Task: estimate the ωB97M-V/C-PCM//B3LYP-D4 result for acid attack by H3O⁺ on the H-rich nitride or polysilazane model cluster SiH(NH2)2-NHSiH3 in water with hydrolysis of the Si–N bond (1 M etchant, 3 more waters treated explicitly, associative channel, distinct from the lowest-lying path found) (remark: this method missed its lab check; ωB97M-V's Si-N barriers are far below those from measured etch rates).
Answer: ΔG‡ at 25 °C (maximum rise in G from the reactants or any prior minimum) 90.8 kJ/mol

Q: What does PBE0-D3(BJ)//ωB97X-D3(BJ) give for the gas-phase dissociative ionization e⁻ + c-C5F10 → C5F9 (SMILES F[C]1C(F)(F)C(F)(F)C(F)(F)C1(F)F) + F⁺ + 2 e⁻ (parent molecule: decafluorocyclopentane)?
A: The thermodynamic threshold (T = 0 K) is 22.00 eV.

Q: What does transition-state theory on r2SCAN+rVV10 give for the reaction O-H* + Hf(NEtMe)4 → O-Hf(NEtMe)3* + HNEtMe (Hf(NEtMe)4 = tetrakis(ethylmethylamido)hafnium) at a full inhibitor layer of bis(dimethylamino)dimethylsilane (bound by SiMe2(NMe2)2 + H* → SiC4H12N* + C2H7N; 2.1 per nm²), less one molecule per cell, on amorphous SiO2 with 4.1 OH per nm² (1.45 nm² cell, gas at 10 Pa) (remark: not checked against measurements; one patch of a glass that a learned potential made; the reference layer relaxed to a lower form; the slab has a lower form; with estimated vibrations)?
A: The Arrhenius activation energy for reaction from the adsorbed state (250 °C) is 0.21 eV, the log10 of the forward prefactor in s⁻¹ at 250 °C, with the adsorbed state as the initial state is 13.3, the log10 k_fwd (k_fwd in s⁻¹, adsorbed reactant) at 250 °C is 11.2, the log10 of the rate constant of the reverse reaction in s⁻¹ at 250 °C is 3.5 and the log10 of the reactive sticking coefficient at 250 °C is -1.8.

Task: estimate the ωB97M-V/SMD//B3LYP-D4 result for F⁻ attack on a Ge(OH)2F-SiH3 cluster representing SiGe with Ge–Si bond rupture in aqueous medium (1 M etchant, 3 more waters treated explicitly, associative channel, distinct from the lowest-lying path found) (remark: this method missed its lab check; ωB97M-V's barriers for Ge and SiGe are far above those from measured etch rates).
Answer: ΔG‡ at 25 °C (maximum rise in G from the reactants or any prior minimum) 160.6 kJ/mol

Q: What does HSE06-D3(BJ)//r2SCAN+rVV10 give for the reaction Hf* + F* + HBr(g) → HfBr* + HF(g) at a top Hf atom (originally bonded to 6 F) on HfF4(100) (1.52 nm² cell) (remark: not checked against measurements)?
A: The ΔE of ligand uptake is 0.12 eV.

Q: What does vdW-DF2 give for B2H6 on clean NiAl(110) (coverage 1.08 per nm², reacted: split into B2H5 (on Al and Ni) and H (on Ni), 2 B-H bonds opened) (remark: the same calculation in r2SCAN+rVV10 missed its lab check; other products may be lower)?
A: The E_ads for reactive adsorption from the gas phase (negative if exothermic) is 0.12 eV.

Q: What does harmonic transition-state theory on r2SCAN+rVV10//rev-vdW-DF2 give for the surface reaction ZnCl(ads) → Zn(ads) + Cl(ads) on W(110) (remark: the same calculation in rev-vdW-DF2 missed its lab check on barriers; the saddle is mainly another motion than the bond's breaking)?
A: The 200 °C forward rate constant, log10(k/s⁻¹) is 12.0, the 300 °C forward rate constant, log10(k/s⁻¹) is 12.0, the 400 °C forward rate constant, log10(k/s⁻¹) is 12.0 and the log10 of the reverse rate constant in s⁻¹ at 300 °C, per site at unit coverages is 7.3.

Task: estimate the ωB97M-V//ωB97X-D3(BJ) result for the reactant complex of the gas-phase abstraction AlH(CH3)2 + Cl → Al(CH3)2 + HCl (doublet) (remark: not checked against measurements).
Answer: relative enthalpy at 298 K (vs. separated reactants) -191.2 kJ/mol